{"compound": "amorphous-phase InGaZnO4", "system": "O atom (bonded to 1 Ga and 3 Zn; 3.30 Å from the defect) at an O vacancy (charge 0; the missing O was bonded to 1 Ga and 2 Zn; nearest metals Ga at 1.5 Å, Zn at 1.5 Å, Zn at 2.2 Å, Ga at 3.2 Å and Ga at 3.6 Å)", "method": "DFT-r2SCAN", "remark": "such values missed their lab check; a learned potential made the glass", "quadrupole coupling C_Q of ¹⁷O [MHz]": -3.18, "field-gradient asymmetry η": 0.59}